formula, functional, remark, reaction energy (each species adsorbed separately) [eV]
reaction RhCp(CO)2* + O* → Rh(CO)2* + cyclo[CH(O)CHCHCHCH]* on Rh(211), rev-vdW-DF2, this method puts whole depositions too far uphill; a bond is so stretched that an adsorbate may be little more than its pieces, 0.75
the reaction CHCHCCH* → C2H2* + CHC* on Ir(100), RPBE//rev-vdW-DF2, not checked against measurements, -0.29